Computed values

Task: estimate the r2SCAN meta-GGA result for N on O's site in monoclinic ZrO2 (P21/c) (on the O site with 3 Zr neighbours at a mean 2.09 Å, net spin 1 μB at charge +2 and 0 μB at charge +1, in a metastable form at charge +2) (remark: one charge is never the lowest (negative U); this method missed its lab check).
Answer: (2+/1+) charge transition level above the VBM 0.97 eV and (2+/1+) charge transition level below the CBM 3.18 eV

Q: What does DD-PBE0 on r2SCAN geometries give for an extra Sn atom in hydrogenated amorphous silicon carbide (SiC:H) with 42% H (mean over the most stable site of each cell) (remark: not checked against measurements; the glass is a bond-switching model)?
A: The (2+/1+) charge transition level above the VBM is 0.72 eV and the (1+/0) charge transition level above the VBM is 0.89 eV.

Task: estimate the r2SCAN meta-GGA result for a single In impurity atom in glassy SiOₓ with x = 1.75 (mean over the most stable site of each cell) (remark: not checked against measurements; the glass is a bond-switching model).
Answer: (1+/0) charge transition level above the VBM 3.20 eV

Task: estimate the DD-r2SCAN result for the Ag_Zn–H_i pair in zinc-blende ZnS (lowest-energy configuration for each charge state) (remark: the pair may not be bound; not checked against measurements).
Answer: (0/2-) charge transition level above the VBM 3.23 eV, pressure coefficient of the (0/-2) charge transition level with respect to the valence band edge -8 meV/GPa and rate of change with pressure of E_C − E_T for the (0/-2) level 70 meV/GPa

Task: estimate the r2SCAN meta-GGA result for the Sc_Hf–Ta_Hf pair in m-hafnium oxide (lowest-energy configuration for each charge state) (remark: not checked against measurements).
Answer: (0/1-) charge transition level above the VBM 4.08 eV, pressure coefficient of the (0/-1) charge transition level with respect to the valence band edge 21 meV/GPa and rate of change with pressure of E_C − E_T for the (0/-1) level -15 meV/GPa

Q: What does dielectric-dependent range-separated hybrid r2SCAN give for As adsorbed on free-standing single-layer 2H-MoS2 (remark: the same atoms are lower as another defect; such values missed their lab check)?
A: The (1+/0) charge transition level above the VBM is 1.00 eV, the (1+/0) charge transition level below the CBM is 1.75 eV, the absolute (+1/0) transition level (vacuum level = 0) is -5.65 eV, the (0/1-) charge transition level above the VBM is 2.35 eV, the (0/1-) charge transition level below the CBM is 0.40 eV and the absolute (0/-1) transition level (vacuum level = 0) is -4.31 eV.

Task: estimate the HSE06 hybrid DFT result for Mn_i in Aurivillius-phase strontium bismuth tantalate (Cmc2_1, orthorhombic) (remark: a lower state may be missing; less sure for a partly filled d or f shell; the host's gap is unsure; this method missed its lab check).
Answer: (5+/4+) charge transition level above the VBM 0.49 eV, (5+/4+) charge transition level below the CBM 3.26 eV, (4+/3+) charge transition level above the VBM 1.39 eV and (4+/3+) charge transition level below the CBM 2.37 eV

Q: What does HSE06 hybrid DFT give for interstitial B in MgZn3Se4 (P-43m) (an ordered alloy) (remark: a lower state may be missing; a charge may not be stable; the host's gap may be too narrow; this method missed its lab check)?
A: The (1+/0) charge transition level above the VBM is 2.17 eV, the (1+/0) charge transition level below the CBM is 0.47 eV, the (0/1-) charge transition level above the VBM is 2.33 eV and the (0/1-) charge transition level below the CBM is 0.31 eV.

Q: What does HSE06 hybrid DFT give for the Al_Si–Cl_C pair in 4H-silicon carbide (lowest-energy configuration for each charge state) (remark: its two charges lie on unlike sites or axes; not checked against measurements)?
A: The (2+/1+) charge transition level above the VBM is 2.14 eV, the pressure coefficient of the (+2/+1) charge transition level with respect to the valence band edge is 8 meV/GPa and the rate of change with pressure of E_C − E_T for the (+2/+1) level is -6 meV/GPa.

Task: estimate the G0W0 from r2SCAN + r2SCAN relaxation energies result for Pd on Zr's site in ZrSiO4 (I41/amd) (remark: less sure for a partly filled d or f shell; the host's gap may be too narrow; not converged with the cell's size; not checked against measurements).
Answer: (0/1-) charge transition level above the VBM 2.10 eV

Q: What does HSE06 hybrid DFT give for an adatom of F on the S face on free-standing monolayer WSSe (Janus 2H) (remark: such values missed their lab check)?
A: The (1+/0) charge transition level above the VBM is 0.79 eV, the (1+/0) charge transition level below the CBM is 1.45 eV, the absolute (+1/0) transition level (vacuum level = 0) is -5.02 eV, the (0/1-) charge transition level above the VBM is 1.37 eV, the (0/1-) charge transition level below the CBM is 0.87 eV and the absolute (0/-1) transition level (vacuum level = 0) is -4.45 eV.

Q: What does r2SCAN meta-GGA give for the S_O–V_Ga pair in β-gallium oxide (Ga site of CN 4 (mean Ga–O 1.84 Å) plus O site of CN 4 (mean O–Ga 2.01 Å), net spin 1 μB at charge +2, 0 μB at charge +1, metastable at charges +2 and +1) (remark: it has rearranged away from the named sites; one charge is never the lowest (negative U); the same atoms are lower as another defect; this method missed its lab check)?
A: The (2+/1+) charge transition level above the VBM is 0.85 eV and the (2+/1+) charge transition level below the CBM is 2.17 eV.

Task: estimate the DD-RSH-CAM result for vanadium (V, which isn't a vacancy) on As's site in alpha-As2Te3 (C2/m) (on the 4i site with 6 Te neighbours at a mean 2.87 Å) (remark: spin-orbit coupling matters here, and is left out; less sure for a partly filled d or f shell; this method missed its lab check).
Answer: (0/1-) charge transition level above the VBM 0.15 eV and (0/1-) charge transition level below the CBM 0.46 eV

Task: estimate the r2SCAN+rVV10+SOC result for interstitial Ti inside the layer of free-standing monolayer TiS3 (remark: depends on the cell's size; a carrier spreads over the cell; the same atoms are lower as another defect; such values missed their lab check).
Answer: (2+/1+) charge transition level above the VBM -0.31 eV, (2+/1+) charge transition level below the CBM 0.83 eV and absolute (+2/+1) transition level (vacuum level = 0) -5.90 eV

Q: What does G0W0 from r2SCAN + r2SCAN relaxation energies give for Cu_Ta in ferroelectric lithium tantalate (remark: less sure for a partly filled d or f shell; the host's gap is unsure; a doubtful quasiparticle; not converged with the cell's size; not checked against measurements)?
A: The (3-/4-) charge transition level above the VBM is 5.21 eV.

Q: What does HISS give for the F_O–H_i pair in α-quartz silica (P3_221, trigonal) (spin magnetic moments of 1 and 0 μB in charge states -1 and -2, respectively) (remark: it has rearranged away from the named sites; one charge is never the lowest (negative U); the pair isn't bound at some charges; this method missed its lab check)?
A: The (1-/2-) charge transition level above the VBM is 7.09 eV and the (1-/2-) charge transition level below the CBM is 1.88 eV.